## ZnNiO₂ in R-3m, rhombohedral
r²SCAN+U results
net magnetic moment μ: 0.00 μ_B/atom